Calculated properties

Compound	Space group	System	Theory	Remark	Result
rutile TiO2	P42/mnm	Pd on Ti's site, charge +2, spin 1, about Cs symmetry, nucleus: Ti with 6 O at 1.81 to 2.14 Å, 2.14 Å from the atom with the most spin	r2SCAN on HSE06 geometries	a lower, rearranged state exists	net spin within the atom's Voronoi cell -0.034 electrons
amorphous indium zinc oxide with an atomic In:Zn ratio of 5:1	-	O atom (bonded to 3 In; to 4 In without the defect; 1.87 Å from the defect) at interstitial H (charge +1; as a hydroxyl; nearest metals In at 2.6 Å, In at 2.7 Å, In at 2.7 Å, In at 2.8 Å and In at 2.8 Å)	r²SCAN	not checked against measurements; a learned potential made the glass; without the cell's charged background, about 0.2 eV higher per unit of positive charge; with the core hole its sign may differ	initial-state ΔBE(O 1s) vs. the O mean in the defect-free film -0.02 eV; initial-state contribution to the O 1s binding energy shift, referenced to the same atom with no defect present -0.04 eV